Simulation summary

self-supporting (011)-cut sheet of orthorhombic HfO2 (polar space group Pmn2_1, No. 31) made up of 5 layers of cations, indexed on a 3.4 × 5.1 × 3.8 Å cell, with 2 × (O replaced by 2 F) on each face per 43 Å² cell, faces named by its polarization as cut by r2SCAN+rVV10 (remark: not checked against measurements; the film left that phase as it relaxed, and what it became depends on the search) -> average F–cation distance of μ_1-F at the +P surface 1.92 Å, average Bader charge of F with 1 cation neighbour(s) at the positive polar face -0.69 e, avg. F bond length (F CN = 2, positive polar face) 2.16 Å, average q_Bader of F bound to 2 cations (P+ face) -0.74 e, avg. F bond length (F CN = 3, positive polar face) 2.20 Å, average q_Bader of F bound to 3 cations (P+ face) -0.77 e